In5 P2 Sb3 in Imm2, (100) face, 8.9 Å film
functional: PBEsol
electron affinity: 3.87 eV

AuCuSb in Pmm2, (010) surface, 10.5 Å film
functional: r2SCAN
work function: 4.62 eV

cubic barium stannate
functional: PBE
theoretical widest gap near the Fermi level: 0.326 eV
theoretical gap between filled and empty levels: 0.326 eV
experimental value: band gap 3.1 eV (perovskite)

Ge1 S2 Sn1 in Pmc2$_1$, two-dimensional crystal, 1 layer
functional: PBEsol
remark: doubtful
electron affinity: 3.72 eV

Bi1 S1 Sb1 Te2 in R3m, two-dimensional crystal, 1 layer
functional: PBE+D3(BJ)
hole mass (harmonic mean over directions): 0.516 m_e

S1 Se1 Zn2 in R3m
functional: rev-vdW-DF2
remark: doubtful: it includes the strain energy of another functional's geometry
formation energy: -0.78 eV per atom

C1 Hf2 N2 Zr1 in Imm2, (010) face, 6.8 Å film
functional: PBE
work function: 2.52 eV

Mo1 Ru1 in P$\bar{6}$m2, (11$\bar{2}$0) face, 4.1 Å film
functional: PBE
theoretical band gap: 0.00 eV
experimental value: bulk Mo0.5Ru0.5 (alloy): band gap 0 eV (a metal, no gap)

C1 N2 Ti3 in Immm, (001) face, 9.0 Å film
functional: PBEsol
mean distance to the nearest neighbour: 2.055 Å
distance between the film's outermost nuclei: 7.402 Å
shortest distance between two atoms: 2.011 Å

gallium antimonide-I, (110) face, 6.6 Å film
functional: LDA
ionization potential: 4.83 eV
experimental value: ionisation energy 4.79 eV (single crystal, (110) face, 1x1 surface)

TaAs in I41md, (110) surface, 6.1 Å film
functional: HSE06
theoretical band gap: 0.15 eV

B1 Rb1 Se3 in P2$_1$/c, (010) face, 6.1 Å film
functional: PBEsol
ionization potential: 3.81 eV

Pd1 Sb1 Se1 in P2$_1$3, N$_{i}$[0], 24-atom cell, from the pure elements
functional: PBEsol
formation energy: 2.75 eV

ScCuSi in P-62m, (10-10) surface, 21.9 Å film
functional: r2SCAN
work function: 3.12 eV

ZnS in Cm, Cd substituting for Zn (site 2 of 5), 1 in 15
functional: PBEsol
substitution energy: 0.52 eV

Al1 N2 Sc1 in P4/mmm
functional: LDA
volume: 9.7 Å³ per atom

Li4Co3OF8 in Cm, neutral F vacancy (site 6 of 8), 48-atom cell
functional: r2SCAN
theoretical widest gap near the Fermi level: 0.666 eV
theoretical gap between filled and empty levels: 0.666 eV

IrCoGeSi in P21, (100) surface, 4.6 Å film
functional: PBEsol
surface energy: 1.43 J/m²

N1 O2 Sr1 Ta1 in Pmc2$_1$, (010) face, 23.0 Å film
functional: PBE
ionization potential: 5.58 eV

MgZnO2 in R-3m, neutral Mg vacancy, 32-atom cell, from the pure elements
functional: MACE-MPA-0+D3(BJ) (machine-learned potential)
formation energy: 6.34 eV

CsCl-type rubidium bromide in Pm$\bar{3}$m, (110) face, 14.4 Å film
functional: PBEsol
theoretical smallest direct gap: 3.704 eV
experimental value: bulk RbBr (rock salt, Fm-3m): band gap 7.2 eV (mostly low-temperature values)

Ti3WSi8 in C2, neutral W-on-Ti antisite (site 2 of 2), 36-atom cell, from the pure elements
functional: r2SCAN
formation energy: 2.16 eV

In4Ga2P3As3 in Cm
functional: PET-OMat-S (machine-learned potential)
elastic Debye temperature: 279.5 K

Ge2 O8 Si1 Sn1 in P2, V$_{O}$[0] (next to 1 Ge, 1 Si and 1 Sn), 24-atom cell, from the pure elements
functional: r2SCAN
formation energy: 4.45 eV